DFT results

AuCu₂ (space group #71); EAM (force field); volume: 13.7 Å³ per atom